First-principles data

With ωB97M-V//ωB97X-D3(BJ), we obtain for the gas-phase dissociation Cr(C2H4)(CO)5 → Cr(CO)5 + C2H4 (remark: not checked against measurements) a BDE(0 K) of 1.11 eV. Calculations on CHF3 on the unhydroxylated clean wz-ZnO(10-10) surface (undissociated, 0.75 molecules/nm²) with r2SCAN+rVV10 yield a surface deformation energy of 0.05 eV, a ΔE_def of the adsorbate of 0.03 eV, an E_int between the deformed adsorbate and surface of -0.70 eV, a nonlocal dispersion component of E_ads of -0.20 eV, a change in zero-point energy upon adsorption of 0.02 eV and a maximum adsorbate vibrational wavenumber (harmonic approximation) of 3132 cm^-1.